Task: estimate the TASK result for an O vacancy near the interface of amorphous Al2O3 on SnO(001) (2.6 Å into the amorphous Al2O3 from interface 2, at a site bonded to 3 Al) (remark: one site in one model; one charge is only metastable; a lower structure may be missing; the same calculation in HSE06 missed its lab check).
Answer: thermodynamic charge transition level ε(+2/0) referenced to the SnO valence band maximum -0.13 eV